compound; symmetry; method; shear modulus (VRH average) [GPa]; Young's modulus (Voigt–Reuss–Hill average) [GPa]; elastic constant C11 [GPa]; elastic constant C12 [GPa]; elastic constant C13 [GPa]; elastic constant C33 [GPa]
PbRuO2S; P4/mmm, tetragonal; MACE-MPA-0 (machine-learned potential); 21.59; 60.39; 187.8; 183.0; 60.79; 83.74